## Cu₅CoY₆ [Immm]
BEEF-vdW results
remark: doubtful: it includes the strain energy of another functional's geometry
E_form: -0.3 eV/atom

## Ir₂Si [Pnma], Ge on the Si site (Ge_Si), substituted fraction x = 1/8
OFR2 results
average DOS within approximately ±0.4 eV of the Fermi level: 0.491 states/eV per atom